{"compound": "an intermediate of the gas-phase ligand exchange SnH2Cl2 + AlH3 → SnH3Cl + AlH2Cl", "system": "singlet, with both the old and the new bonds", "method": "ωB97X-D3(BJ)", "r(Sn–Cl) of the scissile bond [angstrom]": 2.43, "Mayer bond order of the Sn–Cl bond broken in the reaction": 0.66, "r(Al–H) of the scissile bond [angstrom]": 1.65, "Mayer bond order of the Al–H bond broken in the reaction": 0.64, "r_Sn–H (bond formed during the reaction) [angstrom]": 2.18, "Sn-H Mayer bond order (bond formed by the reaction)": 0.28}